We ran RPBE on V3B4 (Immm) (remark: not checked against measurements) and found that its ballistic-limit conductance per cross-sectional area, current crossing the (111) plane is 0.805 ×10¹⁵ S/m² and its ballistic conductance per area, mean over all planes is 0.801 ×10¹⁵ S/m². When the reaction Mo(CO)6 → Mo(CO)5* + CO* at a full inhibitor layer of 2,2,6,6-tetramethyl-3,5-heptanedione (enol) (bound by Hthd → C11H19O2* + ½ H2; 1.3 per nm²) on bare Mo(110) (1.54 nm² cell) is calculated with r²SCAN+rVV10 (remark: not checked against measurements; from a constrained structure, not a true saddle; the top may be a constrained point on the way into the layer), the TS energy relative to separated reactants is -0.41 eV and the shift of the transition-state energy by the inhibitor, inhibited less uninhibited surface, each at its best site is 4.90 eV. When a C atom (in C2H6Al; bonded to 3 H and Al; one of 2 alike) of the adsorbed product of the step O-SiMe3* + AlMe3 → O-AlMe2* + SiMe4 (earlier: SiMe3(NMe2) binds at O-H and loses NMe2 as HNMe2) on (101) surface of α-cristobalite SiO2 with a single-silanol density of 4.9 nm⁻² (adsorbed at an areal density of 0.61/nm²) is calculated with r²SCAN on r²SCAN+rVV10 geometries (remark: the product may have lower forms), the ground-state Bader charge of C is -0.71 e, the net Bader charge of the core-ionized carbon atom, core-hole charge included is -1.35 e, the increase in the adsorbate's Bader electron population with the core hole (an overestimate of the charge transfer) is 0.09 and the difference between the highest and lowest initial-state C 1s shifts of like atoms is 0.05 eV. When the reaction O-H* + Hf(OtBu)4 → O-Hf(OtBu)3* + tBuOH (Hf(OtBu)4 = tetrakis(tert-butoxo)hafnium) at a full inhibitor layer of butanethiol (bound by BuSH + OH* → C4H9S* + H2O; 3.3 per nm²) on a-HfO2 with an OH site density of 6.7 sites/nm² (surface cell area 1.19 nm², p = 10 Pa) is calculated with transition-state theory on HSE06-D3(BJ)//r²SCAN+rVV10 (remark: not checked against measurements; a surface atom is drawn up, over an unknown barrier; an unconfirmed saddle; crowded by its periodic images; one patch of a glass that a learned potential made; with estimated vibrations), the base-10 logarithm of the per-site net rate in s⁻¹ at 150 °C, assuming no competing reactions is -13.7, the base-10 logarithm of the per-site net rate in s⁻¹ at 250 °C, assuming no competing reactions is -12.5 and the base-10 logarithm of the per-site net rate in s⁻¹ at 350 °C, assuming no competing reactions is -11.7. We ran HSE06 ΔSCF on r²SCAN geometries on Ge on Zn's site in wurtzite ZnO (P63mc) (charge +2, atom: Zn with 4 O at 1.93 to 2.11 Å, 3.3 Å from the defect) (remark: such values missed their lab check, which had only other elements) and found that its EB(Zn 2p) − EB(Zn 2p, perfect crystal) is 1.10 eV. When an O atom (bonded to 1 Ga and 2 Zn; 3.30 Å from the defect) at an O vacancy (charge +2; the missing O was bonded to 1 In and 2 Ga; nearest metals In at 2.1 Å, Ga at 2.6 Å, Ga at 2.7 Å, Ga at 2.8 Å and Zn at 3.0 Å) in InGaZnO4 in the amorphous state is calculated with r²SCAN (remark: not checked against measurements; a learned potential made the glass; includes a lasting rearrangement of the glass; without the cell's charged background, about 0.2 eV higher per unit of positive charge; with the core hole its sign may differ), the O 1s BE shift (initial state only) vs. mean O BE of the defect-free film is -0.02 eV and the initial-state ΔBE(O 1s) vs. the same atom without the defect is -0.26 eV. When a Ga atom (neighbours O at 1.91, 1.94, 1.94, 2.00 and 2.08 Å; nearest metal Ga at 2.84 Å; 5.34 Å from the defect) at interstitial H (charge 0; as a hydroxyl; nearest metals Ga at 2.2 Å, Ga at 2.6 Å, Ga at 2.7 Å, Ga at 2.7 Å and Ga at 2.7 Å) in Ga2O3 in the amorphous state is calculated with LAK on r²SCAN geometries (remark: not checked against measurements; a learned potential made the glass; the isotropic part lacks core polarization; this form is never the stable one in HSE06), the A_iso(⁶⁹Ga) is 80.6 MHz, the smallest-magnitude ⁶⁹Ga A-tensor principal value is 77.8 MHz, the ⁶⁹Ga HFC tensor principal value of intermediate magnitude is 78.2 MHz and the largest-magnitude principal component of the gallium-69 hyperfine interaction is 85.8 MHz. When gaseous W(CO)4(OH2) (name: aquatetracarbonyltungsten) is calculated with ωB97M-V without VV10//ωB97X-D3(BJ) (remark: not checked against measurements), the mean electronic polarisability at zero frequency is 18.0 Å^3.